Simulation summary

r²SCAN gives a palladium dopant on a platinum site (next to 12 Pt) in rhombohedral Pt4Rh [R-3m] (1 in 28) an a-axis length of 2.767 Å, a c of 33.87 Å, a mean dopant-site bond length (CN = 12) of 2.783 Å and a lattice volume change on a per-atom basis of -0.109 %.
GGA-PBEsol predicts that Ge substituting for B (site 2 of 4) in B3P2As [Pmm2] (1 in 12) has a substitutional energy of 2.49 eV.